First-principles data

Compound & Symmetry & Theory & Result & lab value \\
\hline
Ta4AuC3 & P6_3/mmc & DFT (r2SCAN) & volume per atom 12.9 Å³ per atom & - \\
La8ZnGa2 & C2/m & DFT (r2SCAN) & zinc electric field gradient (Vzz) -2.29 ×10²¹ V/m²; Zn quadrupolar asymmetry parameter ηQ 0.13; absolute value of the nuclear quadrupole coupling constant of zinc 6.76 MHz; maximum zinc nuclear quadrupole resonance (NQR) frequency 2.02 MHz; gallium electric field gradient (Vzz) -1.92 ×10²¹ V/m²; Ga quadrupolar asymmetry parameter ηQ 0.25 & - \\
HfTa4Ru5 & P4/mmm & DFT (r2SCAN) & average volume of hafnium atoms by Bader partitioning 12.9 Å3; average volume of tantalum atoms by Bader partitioning 13.5 Å3; average volume of ruthenium atoms by Bader partitioning 18.5 Å3 & - \\
Na(H2SeO3)(HSeO3) & Pc & DFT (r2SCAN) & Eg (r2SCAN, no SOC) 4.29 eV & Na(H2SeO3)(HSeO3) (α, P21/c): optical gap = 4.95 eV (single crystal, 293 K, optical absorption edge) \\
Mg14NbGa & Amm2 & DFT (r2SCAN) & absolute value of the nuclear quadrupole coupling constant of gallium 31.0 MHz; maximum gallium nuclear quadrupole resonance (NQR) frequency 15.5 MHz & - \\
Ba2In6Sn3 & P-62m & DFT (r2SCAN) & unscreened plasma frequency 3.45 eV; RMS Fermi velocity 5.65 ×10⁵ m/s; resistivity–mean free path product (ρλ) 24.8 ×10⁻¹⁶ Ω m²; lowest Drude plasma frequency 3.36 eV; maximum plasma energy ħω_p 3.50 eV; product of bulk resistivity and mean free path (ρ0λ) along the optimal axis 23.3 ×10⁻¹⁶ Ω m² & - \\
Hf5Ti & Imm2 & DFT (r2SCAN) & titanium electric field gradient (Vzz) -0.68 ×10²¹ V/m²; Ti quadrupolar asymmetry parameter ηQ 0.10; absolute value of the nuclear quadrupole coupling constant of titanium 4.09 MHz; maximum titanium nuclear quadrupole resonance (NQR) frequency 0.875 MHz & - \\
scheelite calcium chromate(VI) & - & DFT (r2SCAN) & distance to the convex hull 27 meV/atom; cohesion energy 5.32 eV atom⁻¹; calculated density 3.51 g/cm3 & CaCrO4 (chromatite, I41/amd): density = 3.142 g/cm³ (X-ray density from cell) \\